DFT results

WC in P-6m2, free-standing 4.97 nm thick (0001) film, 35 atomic layers, both faces W-terminated, 300 K, current along [11-20], by projection on atomic spheres / r2SCAN / share of the ballistic conductance (layer 13 from the top, W): 4.2 % / share of the ballistic conductance (layer 14 from the top, C): 0.9 % / share of the ballistic conductance (layer 15 from the top, W): 4.3 % / share of the ballistic conductance (layer 16 from the top, C): 0.9 % / share of the ballistic conductance (layer 17 from the top, W): 4.3 % / share of the ballistic conductance (layer 18 from the top, C): 0.9 %
a-InGaZnO (In:Ga:Zn = 4:2:3), O atom (bonded to 2 In, 1 Ga and 1 Zn at 1.97 to 2.23 Å), pristine, quenched model 2 / LAK on r2SCAN geometries (remark: such values missed their lab check; a learned potential made the glass) / quadrupole coupling C_Q of ¹⁷O: -3.21 MHz
molybdenum phosphide in P6̄m2, unsupported (101̄0) film with a thickness of 1.12 nm, made, 8 atomic layers thick, different top and bottom surfaces, ordered adsorption of Cl (9.7 atoms/nm²) on the P-terminated top only, conduction along [0001] at 300 K / r2SCAN (remark: not checked against measurements; the adsorbed atoms are so close that they probably repel and overlap) / ballistic conductance per width (Fermi level shifted by -0.2 eV): 9.47 G₀/nm / ballistic conductance per width (Fermi level shifted by -0.1 eV): 7.16 G₀/nm / ballistic conductance per width (Fermi level shifted by +0.1 eV): 7.31 G₀/nm / ballistic conductance per width (Fermi level shifted by +0.2 eV): 7.79 G₀/nm
gas-phase reaction Ni(dmap)2 + H2O → Ni(OH)(dmap) + Hdmap, dmap: 1-dimethylamino-2-propoxo / transition-state theory on PBE0-D3(BJ) (remark: not checked against measurements; the saddle lies below the separated products; a ground state's spin is unsure; the products need a change of spin; the barrier from the reactants' complex may be much higher) / log10 of the rate per molecule in s⁻¹ under 100 Pa of the co-reactant (200 °C): -0.3 / log10 of the rate per molecule in s⁻¹ under 100 Pa of the co-reactant (300 °C): 0.2 / log10 of the rate per molecule in s⁻¹ under 100 Pa of the co-reactant (400 °C): 0.6
reaction AlCl₃I(a) → AlCl₃(a) + I(a) on Al-terminated γ-TiAl(110) / RPBE//rev-vdW-DF2 / activation barrier from the adsorbed reactant: 0.82 eV
Ru(0001) with 1.0 Cl per nm² on its terrace, etch step *RuCl3 + *Cl → RuCl4(g) (the Ru is an adatom, and takes Cl from the terrace), 1.01 nm² cell / RPBE//r2SCAN+rVV10 (remark: not checked against measurements; the initial surface has a lower form) / reaction energy (to the adsorbed product in its lowest form found): 0.02 eV
silicon, divacancy (V2) (V_Si–V_Si), net magnetization 1 μB (q = -1), 0 μB (q = -2) / DD-r2SCAN (remark: the spin is unsure; may be a broken-symmetry spin state; such values missed their lab check) / emission width at 0 K (hole capture at charge -2): 0.09 eV
O absorbed interstitially just under the (110) surface of Ta, 1.6 O atoms/nm², lowest-energy site within 2.15 Å below the surface / rev-vdW-DF2 / height of O above the clean surface's top atoms: -0.96 Å / distance from O to the nearest Ta: 2.03 Å / Bader charge of O: -1.36 e
rhodium aluminide in Pm3̄m, randomly distributed H interstitials, defect-to-lattice-site ratio 6.1:100 / PBEsol / shortest distance from H to the nearest H: 1.98 Å / shortest distance from H to the nearest Al: 2.01 Å / shortest distance from H to the nearest Rh: 1.64 Å / shortest distance from Al to the nearest Al: 2.87 Å / shortest distance from Al to the nearest Rh: 2.45 Å / shortest distance from Rh to the nearest Rh: 2.84 Å
dissociative electron attachment to gas-phase FeF(CO)₂ producing FeF(CO)⁻ and CO / r2SCAN-D4//ωB97X-D3(BJ) (remark: not checked against measurements; a ground state's spin is unsure) / thermochemical threshold energy at 0 K: -0.25 eV
amorphous Al2O3 with 7.2 OH per nm², pentanenitrile adsorbed, 1.11 nm² cell / transition-state theory on ωB97M-V//r2SCAN+rVV10 (remark: not checked against measurements; one patch of a glass that a learned potential made; the slab has a lower form) / Arrhenius activation energy of molecular desorption (250 °C): 1.08 eV / log10 of the rate constant of molecular desorption in s⁻¹ (150 °C): 4.8 / log10 of the rate constant of molecular desorption in s⁻¹ (250 °C): 7.3 / log10 of the rate constant of molecular desorption in s⁻¹ (350 °C): 9.0 / log10 of the rate constant of molecular desorption in s⁻¹ (450 °C): 10.2
antimony atom replacing molybdenum in a free-standing 2H-MoTe₂ monolayer / r2SCAN+rVV10 (remark: not checked against measurements) / formation energy when neutral (from solid Sb and bcc Mo): 3.45 eV
bare Si0.5Ge0.5(100), with buckled dimers (p(2×2)), reaction PH2(tBu) → PH2* + tBu* (PH2(tBu) = (tert-butyl)phosphine), 1.22 nm² cell, gas at 10 Pa / transition-state theory on r2SCAN+rVV10 (remark: this method missed its lab check on sticking probabilities; a lower path may exist; one random arrangement of the alloy; with estimated vibrations) / log10 of the prefactor of the reaction from the adsorbed state in s⁻¹ (250 °C): 12.8 / log10 of the rate constant of the reaction from the adsorbed state in s⁻¹ (250 °C): -12.4
rutile tin dioxide in P4₂/mnm, Mo-on-Sn substitution, +2 charge state, 1 × 10²⁰ defects per cm³, excluding scattering by free carriers, isotropic average / PBEsol (partly with r2SCAN force constants) + T-matrix and Boltzmann transport (remark: the same calculation in r2SCAN missed its lab check on dopants that give free carriers; the change in the bonds probably reaches beyond the atoms calculated) / lattice thermal conductivity at 300 K (with only the defect's mass change): 37.7 W/(m K)
polar orthorhombic (Pca21) ZrO2 with Si on 12.5% of the cation sites, with the dopants filling adjacent cation planes in turn, normal to the polar phase's a axis, stress-free, Zr28Si4O64 cell, single domain, axis 1 the long one and 3 along the polarization as counted from fluorite / r2SCAN (remark: not checked against measurements; functionals disagree widely) / piezoelectric constant d33: -2.1 pm/V / piezoelectric constant d33,f of a clamped film (along c): -3.50 pm/V
dissociation of Al(N(CH₃)₂)3I* into Al(N(CH₃)₂)2I* and N(CH₃)₂* on Al-terminated Al₃Ta(110) / rev-vdW-DF2 (remark: this method puts whole depositions too far uphill) / reaction energy (each species adsorbed separately): -1.14 eV
the reaction CH3OH* → CH2OH* + H* on Mo(110) precovered with 2.7 CH2CHCH2 per nm², 1.12 nm² cell / harmonic transition-state theory on rev-vdW-DF2 (remark: this method missed its lab check on clean surfaces' barriers; any barrier to entering the layer is left out) / log10 of the reaction probability per collision from the gas (300 °C, if the layer doesn't block it): -3.9
SiBr₂I₂ adsorbate on the Si termination of TiSi(210) (axis convention b < c < a) / detailed balance with unit sticking on rev-vdW-DF2 (remark: this method missed its lab check on binding energies; an adsorbate has partly split; some starts fell apart, so it may be short-lived) / log10 of the desorption rate constant in s⁻¹ (200 °C): -5.8 / log10 of the desorption rate constant in s⁻¹ (300 °C): -1.9 / log10 of the desorption rate constant in s⁻¹ (400 °C): 0.9
reaction Ni(acac)2* → Ni(CH3C(O)CC(CH3)O)(acac)* + H* on Al/Ni-terminated NiAl(110) precovered with 1.2 acac per nm², 1.64 nm² cell, acac: acetylacetonate / harmonic transition-state theory on rev-vdW-DF2 (remark: this method missed its lab check on clean surfaces' barriers; any barrier to entering the layer is left out; may be too fast, as any rise to the separated fragments isn't counted) / log10 of the reaction probability per collision from the gas (300 °C, if the layer doesn't block it): -5.1
bare W(100), one impact of a neutral 25 eV He atom, incident along the normal, on a line that passes 1.87 Å from W at the top and 0.60 Å from W 1.5 Å below the top, slab at 0 K / r2SCAN molecular dynamics (remark: one trajectory, not a mean) / kinetic energy of the atoms that stay (at the run's end, after 96 fs): 0.88 eV / gain in potential energy (at the run's end, after 96 fs): 1.03 eV / energy carried off by the damping that stands for the surrounding solid (at the run's end, after 96 fs): 0.07 eV
GeSi3 in P-4m2, K on Si's site, an ordered alloy, on the 2g site with 2 Si + 2 Ge neighbours at a mean 2.38 Å / DD-RSH-CAM (remark: this method missed its lab check) / transition level above valence band (+1/0): 0.10 eV / transition level below conduction band (+1/0): 0.79 eV
beta-gallium oxide, Hf-on-Ga substitution, octahedrally coordinated Ga site, q = +1 / r2SCAN / distance from Hf to O (the 5th to 6th nearest O): 2.14 Å / stretching force constant between Hf and O (the 5th to 6th nearest O): 4.1 eV/Å²
tetragonal (P42/nmc) ZrO2 with La on 12.5% of the cation sites and compensating vacancies on 3.12% of the O sites, with the dopants filling adjacent cation planes in turn, normal to the polar phase's a axis, stress-free, Zr28La4O62 cell / r2SCAN+rVV10 (remark: the tetragonal cell is distorted, and is tetragonal only on average) / density: 6.093 g/cm³
cyclo[CH₂CH₂CH₂CHCH₂CH₂CHCH]* on Si-terminated PtSi(011) (lattice axes b < a < c) / rev-vdW-DF2 / net Bader charge on the adsorbate: -1.22 e / work function change on adsorption (one adsorbate per 1.58 nm²): -0.50 eV / highest harmonic wavenumber of the adsorbate: 2990 cm-1